Relaxed structures from a DFT study of an ordered alloy with Si on 1 of 16 Mo sites in Mo (Im-3m); neutral Mo15Si cell of symmetry Pm-3m, in tension along [100]

They can include metastable forms, forms that only their symmetry keeps from distorting, and reference structures, such as a clean host or a free molecule. Many lattices were held, and may come from another functional.

The crystal with its guest (Mo15Si), relaxed in r2SCAN with the lattice free:
{"group": "Pm-3m", "cell": {"a": 6.273}, "sites": [["Mo", "1b", 0.5, 0.5, 0.5], ["Mo", "3c", 0, 0.5, 0.5], ["Mo", "3d", 0, 0, 0.5], ["Mo", "8g", 0.2505, 0.2505, 0.2505], ["Si", "1a", 0, 0, 0]]}

The crystal with its guest (Mo15Si), relaxed in r2SCAN with its tensile strain held at 1% and its other strains free:
{"group": "P4/mmm", "cell": {"a": 6.256, "c": 6.336}, "sites": [["Mo", "1b", 0, 0, 0.5], ["Mo", "1c", 0.5, 0.5, 0], ["Mo", "1d", 0.5, 0.5, 0.5], ["Mo", "2e", 0, 0.5, 0.5], ["Mo", "2f", 0, 0.5, 0], ["Mo", "8r", 0.2505, 0.2505, 0.2506], ["Si", "1a", 0, 0, 0]]}

The crystal with its guest (Mo15Si), relaxed in r2SCAN with its tensile strain held at 2.5% and its other strains free:
{"group": "P4/mmm", "cell": {"a": 6.23, "c": 6.43}, "sites": [["Mo", "1b", 0, 0, 0.5], ["Mo", "1c", 0.5, 0.5, 0], ["Mo", "1d", 0.5, 0.5, 0.5], ["Mo", "2e", 0, 0.5, 0.5], ["Mo", "2f", 0, 0.5, 0], ["Mo", "8r", 0.2505, 0.2505, 0.2507], ["Si", "1a", 0, 0, 0]]}

The crystal with its guest (Mo15Si), relaxed in r2SCAN with its tensile strain held at 5% and its other strains free:
{"group": "P4/mmm", "cell": {"a": 6.189, "c": 6.587}, "sites": [["Mo", "1b", 0, 0, 0.5], ["Mo", "1c", 0.5, 0.5, 0], ["Mo", "1d", 0.5, 0.5, 0.5], ["Mo", "2e", 0, 0.5, 0.5], ["Mo", "2f", 0, 0.5, 0], ["Mo", "8r", 0.2503, 0.2503, 0.2509], ["Si", "1a", 0, 0, 0]]}

The crystal with its guest (Mo15Si), relaxed in r2SCAN with its tensile strain held at 7.5% and its other strains free:
{"group": "P4/mmm", "cell": {"a": 6.145, "c": 6.744}, "sites": [["Mo", "1b", 0, 0, 0.5], ["Mo", "1c", 0.5, 0.5, 0], ["Mo", "1d", 0.5, 0.5, 0.5], ["Mo", "2e", 0, 0.5, 0.5], ["Mo", "2f", 0, 0.5, 0], ["Mo", "8r", 0.2501, 0.2501, 0.251], ["Si", "1a", 0, 0, 0]]}

The crystal with its guest (Mo15Si), relaxed in r2SCAN with its tensile strain held at 10% and its other strains free:
{"group": "P4/mmm", "cell": {"a": 6.1, "c": 6.901}, "sites": [["Mo", "1b", 0, 0, 0.5], ["Mo", "1c", 0.5, 0.5, 0], ["Mo", "1d", 0.5, 0.5, 0.5], ["Mo", "2e", 0, 0.5, 0.5], ["Mo", "2f", 0, 0.5, 0], ["Mo", "8r", 0.2497, 0.2497, 0.251], ["Si", "1a", 0, 0, 0]]}

The crystal with its guest (Mo15Si), relaxed in r2SCAN with its tensile strain held at 15% and its other strains free:
{"group": "P4/mmm", "cell": {"a": 5.985, "c": 7.214}, "sites": [["Mo", "1b", 0, 0, 0.5], ["Mo", "1c", 0.5, 0.5, 0], ["Mo", "1d", 0.5, 0.5, 0.5], ["Mo", "2e", 0, 0.5, 0.5], ["Mo", "2f", 0, 0.5, 0], ["Mo", "8r", 0.249, 0.249, 0.2485], ["Si", "1a", 0, 0, 0]]}

The crystal with its guest (Mo15Si), relaxed in r2SCAN with its tensile strain held at 12.5% and its other strains free:
{"group": "P4/mmm", "cell": {"a": 6.047, "c": 7.057}, "sites": [["Mo", "1b", 0, 0, 0.5], ["Mo", "1c", 0.5, 0.5, 0], ["Mo", "1d", 0.5, 0.5, 0.5], ["Mo", "2e", 0, 0.5, 0.5], ["Mo", "2f", 0, 0.5, 0], ["Mo", "8r", 0.2492, 0.2492, 0.2505], ["Si", "1a", 0, 0, 0]]}

The crystal with its guest (Mo15Si), relaxed in PBEsol with the lattice free:
{"group": "Pm-3m", "cell": {"a": 6.234}, "sites": [["Mo", "1b", 0.5, 0.5, 0.5], ["Mo", "3c", 0, 0.5, 0.5], ["Mo", "3d", 0, 0, 0.5], ["Mo", "8g", 0.2505, 0.2505, 0.2505], ["Si", "1a", 0, 0, 0]]}

The crystal with its guest (Mo15Si), relaxed in PBEsol with its tensile strain held at 1% and its other strains free:
{"group": "P4/mmm", "cell": {"a": 6.216, "c": 6.297}, "sites": [["Mo", "1b", 0, 0, 0.5], ["Mo", "1c", 0.5, 0.5, 0], ["Mo", "1d", 0.5, 0.5, 0.5], ["Mo", "2e", 0, 0.5, 0.5], ["Mo", "2f", 0, 0.5, 0], ["Mo", "8r", 0.2505, 0.2505, 0.2505], ["Si", "1a", 0, 0, 0]]}

The crystal with its guest (Mo15Si), relaxed in PBEsol with its tensile strain held at 2.5% and its other strains free:
{"group": "P4/mmm", "cell": {"a": 6.19, "c": 6.39}, "sites": [["Mo", "1b", 0, 0, 0.5], ["Mo", "1c", 0.5, 0.5, 0], ["Mo", "1d", 0.5, 0.5, 0.5], ["Mo", "2e", 0, 0.5, 0.5], ["Mo", "2f", 0, 0.5, 0], ["Mo", "8r", 0.2505, 0.2505, 0.2507], ["Si", "1a", 0, 0, 0]]}

The crystal with its guest (Mo15Si), relaxed in PBEsol with its tensile strain held at 5% and its other strains free:
{"group": "P4/mmm", "cell": {"a": 6.147, "c": 6.546}, "sites": [["Mo", "1b", 0, 0, 0.5], ["Mo", "1c", 0.5, 0.5, 0], ["Mo", "1d", 0.5, 0.5, 0.5], ["Mo", "2e", 0, 0.5, 0.5], ["Mo", "2f", 0, 0.5, 0], ["Mo", "8r", 0.2503, 0.2503, 0.2508], ["Si", "1a", 0, 0, 0]]}

The crystal with its guest (Mo15Si), relaxed in PBEsol with its tensile strain held at 7.5% and its other strains free:
{"group": "P4/mmm", "cell": {"a": 6.101, "c": 6.702}, "sites": [["Mo", "1b", 0, 0, 0.5], ["Mo", "1c", 0.5, 0.5, 0], ["Mo", "1d", 0.5, 0.5, 0.5], ["Mo", "2e", 0, 0.5, 0.5], ["Mo", "2f", 0, 0.5, 0], ["Mo", "8r", 0.2499, 0.2499, 0.2508], ["Si", "1a", 0, 0, 0]]}

The crystal with its guest (Mo15Si), relaxed in PBEsol with its tensile strain held at 10% and its other strains free:
{"group": "P4/mmm", "cell": {"a": 6.054, "c": 6.858}, "sites": [["Mo", "1b", 0, 0, 0.5], ["Mo", "1c", 0.5, 0.5, 0], ["Mo", "1d", 0.5, 0.5, 0.5], ["Mo", "2e", 0, 0.5, 0.5], ["Mo", "2f", 0, 0.5, 0], ["Mo", "8r", 0.2494, 0.2494, 0.2505], ["Si", "1a", 0, 0, 0]]}

The crystal with its guest (Mo15Si), relaxed in PBEsol with its tensile strain held at 15% and its other strains free:
{"group": "P4/mmm", "cell": {"a": 5.936, "c": 7.169}, "sites": [["Mo", "1b", 0, 0, 0.5], ["Mo", "1c", 0.5, 0.5, 0], ["Mo", "1d", 0.5, 0.5, 0.5], ["Mo", "2e", 0, 0.5, 0.5], ["Mo", "2f", 0, 0.5, 0], ["Mo", "8r", 0.249, 0.249, 0.2475], ["Si", "1a", 0, 0, 0]]}

The crystal with its guest (Mo15Si), relaxed in PBEsol with its tensile strain held at 13.75% and its other strains free:
{"group": "P4/mmm", "cell": {"a": 5.971, "c": 7.091}, "sites": [["Mo", "1b", 0, 0, 0.5], ["Mo", "1c", 0.5, 0.5, 0], ["Mo", "1d", 0.5, 0.5, 0.5], ["Mo", "2e", 0, 0.5, 0.5], ["Mo", "2f", 0, 0.5, 0], ["Mo", "8r", 0.2489, 0.2489, 0.2494], ["Si", "1a", 0, 0, 0]]}

The crystal with its guest (Mo15Si), relaxed in PBEsol with its tensile strain held at 12.5% and its other strains free:
{"group": "P4/mmm", "cell": {"a": 6.0, "c": 7.014}, "sites": [["Mo", "1b", 0, 0, 0.5], ["Mo", "1c", 0.5, 0.5, 0], ["Mo", "1d", 0.5, 0.5, 0.5], ["Mo", "2e", 0, 0.5, 0.5], ["Mo", "2f", 0, 0.5, 0], ["Mo", "8r", 0.2491, 0.2491, 0.2498], ["Si", "1a", 0, 0, 0]]}

The crystal with its guest (Mo15Si), relaxed in RPBE with the lattice free:
{"group": "Pm-3m", "cell": {"a": 6.323}, "sites": [["Mo", "1b", 0.5, 0.5, 0.5], ["Mo", "3c", 0, 0.5, 0.5], ["Mo", "3d", 0, 0, 0.5], ["Mo", "8g", 0.2505, 0.2505, 0.2505], ["Si", "1a", 0, 0, 0]]}

The crystal with its guest (Mo15Si), relaxed in RPBE with its tensile strain held at 1% and its other strains free:
{"group": "P4/mmm", "cell": {"a": 6.305, "c": 6.386}, "sites": [["Mo", "1b", 0, 0, 0.5], ["Mo", "1c", 0.5, 0.5, 0], ["Mo", "1d", 0.5, 0.5, 0.5], ["Mo", "2e", 0, 0.5, 0.5], ["Mo", "2f", 0, 0.5, 0], ["Mo", "8r", 0.2505, 0.2505, 0.2506], ["Si", "1a", 0, 0, 0]]}

The crystal with its guest (Mo15Si), relaxed in RPBE with its tensile strain held at 2.5% and its other strains free:
{"group": "P4/mmm", "cell": {"a": 6.279, "c": 6.481}, "sites": [["Mo", "1b", 0, 0, 0.5], ["Mo", "1c", 0.5, 0.5, 0], ["Mo", "1d", 0.5, 0.5, 0.5], ["Mo", "2e", 0, 0.5, 0.5], ["Mo", "2f", 0, 0.5, 0], ["Mo", "8r", 0.2505, 0.2505, 0.2507], ["Si", "1a", 0, 0, 0]]}

The crystal with its guest (Mo15Si), relaxed in RPBE with its tensile strain held at 5% and its other strains free:
{"group": "P4/mmm", "cell": {"a": 6.236, "c": 6.639}, "sites": [["Mo", "1b", 0, 0, 0.5], ["Mo", "1c", 0.5, 0.5, 0], ["Mo", "1d", 0.5, 0.5, 0.5], ["Mo", "2e", 0, 0.5, 0.5], ["Mo", "2f", 0, 0.5, 0], ["Mo", "8r", 0.2503, 0.2503, 0.2509], ["Si", "1a", 0, 0, 0]]}

The crystal with its guest (Mo15Si), relaxed in RPBE with its tensile strain held at 7.5% and its other strains free:
{"group": "P4/mmm", "cell": {"a": 6.19, "c": 6.797}, "sites": [["Mo", "1b", 0, 0, 0.5], ["Mo", "1c", 0.5, 0.5, 0], ["Mo", "1d", 0.5, 0.5, 0.5], ["Mo", "2e", 0, 0.5, 0.5], ["Mo", "2f", 0, 0.5, 0], ["Mo", "8r", 0.25, 0.25, 0.2509], ["Si", "1a", 0, 0, 0]]}

The crystal with its guest (Mo15Si), relaxed in RPBE with its tensile strain held at 10% and its other strains free:
{"group": "P4/mmm", "cell": {"a": 6.143, "c": 6.955}, "sites": [["Mo", "1b", 0, 0, 0.5], ["Mo", "1c", 0.5, 0.5, 0], ["Mo", "1d", 0.5, 0.5, 0.5], ["Mo", "2e", 0, 0.5, 0.5], ["Mo", "2f", 0, 0.5, 0], ["Mo", "8r", 0.2495, 0.2495, 0.2508], ["Si", "1a", 0, 0, 0]]}

The crystal with its guest (Mo15Si), relaxed in RPBE with its tensile strain held at 15% and its other strains free:
{"group": "P4/mmm", "cell": {"a": 6.025, "c": 7.272}, "sites": [["Mo", "1b", 0, 0, 0.5], ["Mo", "1c", 0.5, 0.5, 0], ["Mo", "1d", 0.5, 0.5, 0.5], ["Mo", "2e", 0, 0.5, 0.5], ["Mo", "2f", 0, 0.5, 0], ["Mo", "8r", 0.249, 0.249, 0.2479], ["Si", "1a", 0, 0, 0]]}

The crystal with its guest (Mo15Si), relaxed in RPBE with its tensile strain held at 13.75% and its other strains free:
{"group": "P4/mmm", "cell": {"a": 6.06, "c": 7.193}, "sites": [["Mo", "1b", 0, 0, 0.5], ["Mo", "1c", 0.5, 0.5, 0], ["Mo", "1d", 0.5, 0.5, 0.5], ["Mo", "2e", 0, 0.5, 0.5], ["Mo", "2f", 0, 0.5, 0], ["Mo", "8r", 0.2489, 0.2489, 0.2498], ["Si", "1a", 0, 0, 0]]}

The crystal with its guest (Mo15Si), relaxed in RPBE with its tensile strain held at 12.5% and its other strains free:
{"group": "P4/mmm", "cell": {"a": 6.089, "c": 7.113}, "sites": [["Mo", "1b", 0, 0, 0.5], ["Mo", "1c", 0.5, 0.5, 0], ["Mo", "1d", 0.5, 0.5, 0.5], ["Mo", "2e", 0, 0.5, 0.5], ["Mo", "2f", 0, 0.5, 0], ["Mo", "8r", 0.2491, 0.2491, 0.2501], ["Si", "1a", 0, 0, 0]]}

The crystal with its guest (Mo15Si), relaxed in RPBE with its tensile strain held at 11.25% and its other strains free:
{"group": "P4/mmm", "cell": {"a": 6.118, "c": 7.034}, "sites": [["Mo", "1b", 0, 0, 0.5], ["Mo", "1c", 0.5, 0.5, 0], ["Mo", "1d", 0.5, 0.5, 0.5], ["Mo", "2e", 0, 0.5, 0.5], ["Mo", "2f", 0, 0.5, 0], ["Mo", "8r", 0.2493, 0.2493, 0.2506], ["Si", "1a", 0, 0, 0]]}
